Computed values

Q: What does r2SCAN+rVV10 shifted to the HSE06 gap give for C12H14O2 (P-1)?
A: The refractive index at long wavelengths is 1.85, the electronic permittivity is 3.44, the refractive index at 589 nm is 1.98, the birefringence at long wavelengths is 0.687, the birefringence at 589 nm is 0.934 and the onset of direct absorption at 1 per μm is 3.26 eV.

Task: estimate the r2SCAN+rVV10 result for AgCdAsTe3 (Cc).
Answer: electrons per atom (filled shells, Ag 4d) 9.9, band centre from the valence band top (filled shells, Ag 4d) -3.85 eV, electrons per atom (filled shells, Cd 4d) 10, band centre from the valence band top (filled shells, Cd 4d) -8.65 eV, electrons per atom (filled shells, As 4s) 1.8 and band centre from the valence band top (filled shells, As 4s) -10.90 eV